First-principles data

When zinc at an interstitial site in tetragonal hafnium niobium oxide (HfNbO₄) (I4₁md) is calculated with r2SCAN meta-GGA (remark: with one Nb atom pushed out of its site), the voltage for inserting one zinc atom is -1.24 V and the effective volume of one added zinc atom is 5.2 Å3.